DFT results

Formula & Functional & Remark & Result \\
\hline
amorphous Ti45B32Ta23 & DFT-r2SCAN & a learned potential made the glass & harmonic phonon specific heat at 500 K 0.347 J g⁻¹ K⁻¹; harmonic phonon specific heat at 600 K 0.355 J g⁻¹ K⁻¹ \\
amorphous Al54Ba25Si16B5 oxide & r2SCAN+rVV10 & a learned potential made the glass & harmonic phonon specific heat at 500 K 0.664 J g⁻¹ K⁻¹; harmonic phonon specific heat at 600 K 0.697 J g⁻¹ K⁻¹ \\
a-CoFeSiP (atomic ratio Co:Fe:Si:P = 35:30:12:23) & DFT-r2SCAN & a learned potential made the glass & harmonic phonon specific heat at 100 K 0.239 J g⁻¹ K⁻¹; harmonic phonon specific heat at 150 K 0.341 J g⁻¹ K⁻¹; harmonic phonon specific heat at 200 K 0.401 J g⁻¹ K⁻¹; harmonic phonon specific heat at 250 K 0.437 J g⁻¹ K⁻¹; harmonic phonon specific heat at 300 K 0.460 J g⁻¹ K⁻¹; harmonic phonon specific heat at 400 K 0.485 J g⁻¹ K⁻¹ \\
melt-quenched amorphous Ti$_{21.1}$La$_{14.7}$O$_{64.2}$ & r2SCAN+rVV10 & a learned potential made the glass & harmonic phonon specific heat at 100 K 0.199 J g⁻¹ K⁻¹; harmonic phonon specific heat at 150 K 0.298 J g⁻¹ K⁻¹; harmonic phonon specific heat at 200 K 0.374 J g⁻¹ K⁻¹; harmonic phonon specific heat at 250 K 0.429 J g⁻¹ K⁻¹; harmonic phonon specific heat at 300 K 0.469 J g⁻¹ K⁻¹; harmonic phonon specific heat at 400 K 0.520 J g⁻¹ K⁻¹ \\
melt-quenched amorphous SiAsSe (atomic ratio Si:As:Se = 15:6:79) & r2SCAN+rVV10 & a learned potential made the glass & harmonic phonon specific heat at 100 K 0.227 J g⁻¹ K⁻¹; harmonic phonon specific heat at 150 K 0.272 J g⁻¹ K⁻¹; harmonic phonon specific heat at 200 K 0.299 J g⁻¹ K⁻¹; harmonic phonon specific heat at 250 K 0.314 J g⁻¹ K⁻¹; harmonic phonon specific heat at 300 K 0.324 J g⁻¹ K⁻¹; harmonic phonon specific heat at 400 K 0.335 J g⁻¹ K⁻¹ \\
melt-quenched amorphous GeSbTe (atomic ratio Ge:Sb:Te = 45:18:37) & r2SCAN+rVV10 & a learned potential made the glass & harmonic phonon specific heat at 500 K 0.242 J g⁻¹ K⁻¹; harmonic phonon specific heat at 600 K 0.243 J g⁻¹ K⁻¹ \\
melt-quenched amorphous GeSiSbTe (atomic ratio Ge:Si:Sb:Te = 25:7:20:48) & r2SCAN+rVV10 & a learned potential made the glass & harmonic phonon specific heat at 100 K 0.181 J g⁻¹ K⁻¹; harmonic phonon specific heat at 150 K 0.205 J g⁻¹ K⁻¹; harmonic phonon specific heat at 200 K 0.217 J g⁻¹ K⁻¹; harmonic phonon specific heat at 250 K 0.223 J g⁻¹ K⁻¹; harmonic phonon specific heat at 300 K 0.227 J g⁻¹ K⁻¹; harmonic phonon specific heat at 400 K 0.231 J g⁻¹ K⁻¹ \\
melt-quenched amorphous Al$_{29.4}$Si$_{12.6}$O$_{35.4}$N$_{22.6}$ & r2SCAN+rVV10 & a learned potential made the glass & harmonic phonon specific heat at 100 K 0.202 J g⁻¹ K⁻¹; harmonic phonon specific heat at 150 K 0.370 J g⁻¹ K⁻¹; harmonic phonon specific heat at 200 K 0.521 J g⁻¹ K⁻¹; harmonic phonon specific heat at 250 K 0.649 J g⁻¹ K⁻¹; harmonic phonon specific heat at 300 K 0.753 J g⁻¹ K⁻¹; harmonic phonon specific heat at 400 K 0.902 J g⁻¹ K⁻¹ \\
melt-quenched amorphous GeSeS (atomic ratio Ge:Se:S = 38:34:28) & r2SCAN+rVV10 & a learned potential made the glass & harmonic phonon specific heat at 100 K 0.238 J g⁻¹ K⁻¹; harmonic phonon specific heat at 150 K 0.297 J g⁻¹ K⁻¹; harmonic phonon specific heat at 200 K 0.331 J g⁻¹ K⁻¹; harmonic phonon specific heat at 250 K 0.350 J g⁻¹ K⁻¹; harmonic phonon specific heat at 300 K 0.362 J g⁻¹ K⁻¹; harmonic phonon specific heat at 400 K 0.375 J g⁻¹ K⁻¹ \\
melt-quenched amorphous Si$_{20.9}$Ca$_{18.6}$O$_{60.5}$ & r2SCAN+rVV10 & a learned potential made the glass & harmonic phonon specific heat at 500 K 0.905 J g⁻¹ K⁻¹; harmonic phonon specific heat at 600 K 0.950 J g⁻¹ K⁻¹ \\
melt-quenched amorphous Ta$_{25}$Pb$_{6.2}$O$_{68.8}$ & r2SCAN+rVV10 & a learned potential made the glass & harmonic phonon specific heat at 500 K 0.320 J g⁻¹ K⁻¹; harmonic phonon specific heat at 600 K 0.331 J g⁻¹ K⁻¹ \\
melt-quenched amorphous Hf$_{20.7}$Sr$_{15.5}$Y$_{3.6}$O$_{56}$N$_{4.2}$ & r2SCAN+rVV10 & a learned potential made the glass & harmonic phonon specific heat at 100 K 0.150 J g⁻¹ K⁻¹; harmonic phonon specific heat at 150 K 0.213 J g⁻¹ K⁻¹; harmonic phonon specific heat at 200 K 0.259 J g⁻¹ K⁻¹; harmonic phonon specific heat at 250 K 0.292 J g⁻¹ K⁻¹; harmonic phonon specific heat at 300 K 0.315 J g⁻¹ K⁻¹; harmonic phonon specific heat at 400 K 0.344 J g⁻¹ K⁻¹ \\